Calculated properties

| compound | case | functional | remark | solution energy (taking up bixbyite In2O3 and giving off monoclinic ZrO2) [eV per In] | change on doping in the vacuum-level step (face near the dopants minus far face) [eV] |
|---|---|---|---|---|---|
| M-phase (P21/c) ZrO<sub>2</sub> (-111) film with 6 layers of metal ions and vacuum on both sides | bare, defects per 44 Å²: 2 In on Zr and 1 V_O, dopant position: cation layer 2 (surface = 1) | r2SCAN+rVV10 | not checked against measurements; includes a move of the O vacancy to the surface | 0.707 | -0.72 |